{"compound": "Mn3Pb intermetallic", "space_group": "Pm-3m, cubic", "method": "r²SCAN", "remark": "not the ground state", "bulk modulus B [GPa]": 65}
{"compound": "SrSb4", "space_group": "P21/c", "method": "GGA-PBEsol", "bulk modulus B [GPa]": 25}
{"compound": "W6PtCu intermetallic", "space_group": "P4/mmm, tetragonal", "method": "EAM (force field)", "bulk modulus B [GPa]": 149}
{"compound": "Au2Ni2SnBi intermetallic", "space_group": "Cmcm, orthorhombic", "method": "PET-OMat-S (machine-learned potential)", "bulk modulus B [GPa]": 94}
{"compound": "Y3Fe2Au intermetallic", "space_group": "P4/mmm, tetragonal", "method": "GGA-PBEsol", "remark": "doubtful: the cell's symmetry or starting geometry may have kept it from a lower structure", "bulk modulus B [GPa]": 59}
{"compound": "Lu2SiSe", "space_group": "R-3m, rhombohedral", "method": "HISS", "bulk modulus B [GPa]": 72}
{"compound": "TiMoP2", "space_group": "P63/mmc", "method": "GGA-PBEsol", "bulk modulus B [GPa]": 188}
{"compound": "TiCoPtAl intermetallic", "space_group": "I-4m2, tetragonal", "method": "SevenNet-0 (machine-learned potential)", "bulk modulus B [GPa]": 181}
{"compound": "SrHfN2O8", "space_group": "P-3", "method": "MACE-MPA-0 (machine-learned potential)", "bulk modulus B [GPa]": 55}
{"compound": "In2Ga2As3Sb", "space_group": "Fmm2", "method": "SevenNet-0 (machine-learned potential)", "bulk modulus B [GPa]": 45}
{"compound": "IrPd5", "space_group": "C2/m", "method": "PET-OMat-S (machine-learned potential)", "bulk modulus B [GPa]": 173}
{"compound": "Hf5MoIr4 intermetallic", "space_group": "P4/mmm, tetragonal", "method": "GGA-PBEsol", "bulk modulus B [GPa]": 212}
{"compound": "Cr3Ir13", "space_group": "Amm2", "method": "PET-OMat-S (machine-learned potential)", "bulk modulus B [GPa]": 294}
{"compound": "GaAlNSb", "space_group": "Pmc21, orthorhombic", "method": "GGA-PBEsol", "bulk modulus B [GPa]": 88}
{"compound": "Ti3Si", "space_group": "Pm-3n", "method": "PET-OMat-S (machine-learned potential)", "bulk modulus B [GPa]": 120}
{"compound": "BaZnAlGa2 intermetallic", "space_group": "Imm2, orthorhombic", "method": "GGA-PBEsol", "bulk modulus B [GPa]": 56}
{"compound": "Sr3Ag2Zn2Sb4 (strontium silver zinc antimonide)", "space_group": "P-3m1, trigonal", "method": "GGA-PBEsol", "bulk modulus B [GPa]": 48}
{"compound": "MoCu5 intermetallic", "space_group": "P-62m, hexagonal", "method": "r²SCAN", "bulk modulus B [GPa]": 181}
{"compound": "HfV2Te4", "space_group": "C2/m", "method": "PET-OMat-S (machine-learned potential)", "remark": "not the ground state", "bulk modulus B [GPa]": 47}
{"compound": "MnCoP", "space_group": "P-62m", "method": "GGA-PBEsol", "bulk modulus B [GPa]": 220}
{"compound": "RbMnS2", "space_group": "I-4m2", "method": "PET-OMat-S (machine-learned potential)", "remark": "not the ground state", "bulk modulus B [GPa]": 30}
{"compound": "AuSnP (gold tin phosphide)", "space_group": "C2, monoclinic", "method": "SevenNet-0 (machine-learned potential)", "remark": "doubtful: it relaxed to a cell whose proportions differ from the given one's by over 8%", "bulk modulus B [GPa]": 46}
{"compound": "SrVSbO6", "space_group": "P-1, triclinic", "system": "P-1 site ordering, fraction of unlike pairs = 67%", "method": "PET-OMat-S (machine-learned potential)", "bulk modulus B [GPa]": 88}
{"compound": "Hf2Co intermetallic", "space_group": "I4/mcm, tetragonal", "method": "r²SCAN", "bulk modulus B [GPa]": 141}
{"compound": "Ni3Fe intermetallic", "space_group": "I4/mmm, tetragonal", "system": "using the Ni3Al cell parameters", "method": "r²SCAN", "bulk modulus B [GPa]": 195}
{"compound": "Mg2Lu2Pt3", "space_group": "R-3m", "method": "PET-OMat-S (machine-learned potential)", "bulk modulus B [GPa]": 93}
{"compound": "EuPt intermetallic", "space_group": "P63/mmc, hexagonal", "method": "PET-OMat-S (machine-learned potential)", "bulk modulus B [GPa]": 68}
{"compound": "YCuTe2 (yttrium copper telluride)", "space_group": "P-3m1, trigonal", "method": "r²SCAN", "bulk modulus B [GPa]": 57}
{"compound": "Fe4Pt3Mn", "space_group": "Pmmm", "method": "r²SCAN", "bulk modulus B [GPa]": 185}
{"compound": "Ti2RuNiSb2 (titanium ruthenium nickel antimonide)", "space_group": "I-42d, tetragonal", "method": "MACE-MPA-0 (machine-learned potential)", "bulk modulus B [GPa]": 153}
{"compound": "Fe5Ge", "space_group": "P4/mmm", "method": "PET-OMat-S (machine-learned potential)", "bulk modulus B [GPa]": 133}
{"compound": "Sr2Pt3LiSb4 (strontium platinum lithium antimonide)", "space_group": "P-4m2, tetragonal", "method": "PET-OMat-S (machine-learned potential)", "bulk modulus B [GPa]": 71}